Si7CGe6 (R3), boron substitutional on silicon (BSi) (site 3 of 3), sublattice concentration 1/14 / PET-OMAD-S+D3(BJ) (machine-learned potential) / substitution energy E_sub: 0.37 eV
NiCu2In (P4/mmm), Cd substituting for In, 1 in 8 / PET-OMat-S (machine-learned potential) / substitution energy E_sub: 0.32 eV